DFT results

compound  case  theory  remark  result
MoO₂I₂(a) → MoO₂I(a) + I(a) on the Mo(321) surface with a preadsorbed boron density of 16.2 atoms/nm²  1.11 nm² surface supercell  harmonic transition-state theory on rev-vdW-DF2  this method missed its lab check on clean surfaces' barriers; the search may have missed a lower arrangement of the layer; no saddle was found on the path; may be too fast, as any rise to the separated fragments isn't counted  log10 of the probability of reaction per surface impingement from the gas at 300 °C 0.0
H₂O* → OH* + H* on Ru(0001) precovered with 2.9 CH₂CHCH₂/nm²  1.02 nm² surface supercell  harmonic transition-state theory on r2SCAN+rVV10//rev-vdW-DF2  the same calculation in rev-vdW-DF2 missed its lab check on clean surfaces' barriers; any barrier to entering the layer is left out  base-10 logarithm of the reaction probability per incident gas molecule at 300 °C, if not blocked by the layer -1.8